Simulation summary

When rhombohedral Fe3Ti2Sb2 (R3m) is calculated with r2SCAN, the shortest Fe–Sb distance is 2.56 Å and the shortest Ti–Fe distance is 2.56 Å. When hexagonal BiSc2Sb (P6_3/mmc) is calculated with r2SCAN+rVV10, the EFG tensor eigenvalue Vzz for Sc is -1.07 ×10²¹ V/m², the quadrupole asymmetry parameter for scandium is 0.00, the abs(CQ) for Sc is 5.67 MHz, the highest nuclear quadrupole resonance frequency of scandium is 1.21 MHz, the EFG tensor eigenvalue Vzz for Bi is -4.72 ×10²¹ V/m² and the quadrupole asymmetry parameter for bismuth is 0.00. We ran r2SCAN+rVV10 on C2H5LiS (P21/c) and found that its shortest C–H distance is 1.09 Å, its shortest C–S distance is 1.77 Å and its shortest Li–C distance is 2.18 Å. We ran r2SCAN on cubic In4Rh4Ca3 (I-43m) and found that its Ca 3d PDOS at EF (states/eV/Ca atom) is 0.22, its Rh 4d PDOS at EF (states/eV/Rh atom) is 0.52, its In 5s PDOS at EF (states/eV/In atom) is 0.044 and its In 5p PDOS at EF (states/eV/In atom) is 0.41. When Cs2Pu3O6 (C2/m) is calculated with r2SCAN, the Js is 0.70 T and the spin polarization at EF is 100 %. When YAu2Si (Cmcm) is calculated with r2SCAN, the Fermi-level DOS including spin-orbit effects is 0.35 per eV per atom. When hexagonal Hg3Th (P6_3/mmc) is calculated with r2SCAN, the average QTAIM atomic volume of Th is 23.4 Å³ and the average QTAIM atomic volume of Hg is 25.3 Å³. When triclinic C6H11N2O4P (P-1) is calculated with r2SCAN+rVV10, the mh* along a is 4.3 mₑ.